Calculated properties

According to r2SCAN, GeS₂ (#122) has a ratio of bulk modulus to shear modulus of 1.50, a longitudinal elastic wave velocity (vl) of 3.82 km/s, a transverse sound velocity of 2.27 km/s, a Debye-averaged speed of sound of 2.51 km/s, a Debye temperature θD of 258 K and a minimum lattice thermal conductivity κ_min of 0.56 W/(m·K). Experimentally, GeS2 (amorphous) has a Debye temperature of 170 K (low-temperature limit).